DFT results

* Al2PAs [Pca21], neutral Al vacancy (next to 3 As and 1 P), 32-atom cell, from the pure elements: TM (remark: doubtful: it includes the strain energy of another functional's geometry) E_form 3.15 eV
* Al4SbP3 [P-43m]: HSE bulk modulus B 80 GPa
* Hf4TiN5 [I4/m]: MS1 (remark: doubtful: it includes the strain energy of another functional's geometry) formation energy per atom -1.74 eV/atom
* Sc4AgCu2Zn [R-3m]: GGA-PBEsol DOS within ~0.4 eV of E_F 0.901 states/eV per atom
* BaZrO3 (barium zirconate) [I4/mcm], Re atom occupying a Zr lattice site (Re_Zr), 1 out of 6: r²SCAN net magnetic moment of the simulation cell (spin only) 3 Bohr magnetons, maximum local spin moment 1.651 Bohr magnetons
* CaScSb(001) surface [I4/mmm], 16.0 Å thin film: mBEEF (remark: doubtful: it includes the strain energy of another functional's geometry) surface energy γ 0.44 J m⁻²
* SrMgGe(001) surface [Pnma], 8.5 Å thin film: GGA-PBEsol surface energy γ 0.77 J m⁻²
* Ga2PAs, (0001) film, about 13 Å thick, with In for the outermost Ga: HSE theoretical E_g 0.00 eV
* La2SbSe [R-3m], (11-20) surface, 11.1 Å film: SevenNet-0 (machine-learned potential) surface energy γ 0.75 J m⁻²
* SiGeN4 [P2_1/c]: PET-OMat-S (machine-learned potential) V/N 8.1 Å³ per atom
* HfPd9Sn2 [P4/mmm], Zn atom occupying a Sn lattice site (Zn_Sn), 1 out of 4: HISS DOS within ~0.4 eV of E_F 0.189 states/eV per atom
* Rb2TeSeS4 [P1]: DFT-LDA (remark: doubtful) electron effective mass m* 0.88 m_e
* TaMnTe2, neutral Te-on-Mn antisite in a sheet, 32-atom cell: GGA-PBEsol thickness t measured between outermost atomic centres 4.878 Å, largest displacement of a host atom 0.769 Å
* SrHOBr [P63mc], Cl substituting for O, 1 in 8: r²SCAN net magnetic moment of the simulation cell (spin only) 1 Bohr magnetons
* ZrTaSi(100) surface [P4/nmm], 7.6 Å thin film: optB88-vdW DOS within ~0.2 eV of E_F 0.991 states/eV per atom
* Ag2HgSnS2Te2 [Fmm2], Cd atom occupying an Ag lattice site (Cd_Ag), 1 out of 8: HSE theoretical HOMO-LUMO energy gap ΔE_HL 0.000 eV